Simulation summary

Compound; Space group; System; Theory; Work function [eV]
GaZnSc₂; Fm3̄m; (110) face, 7.0 Å film; r2SCAN; 4.0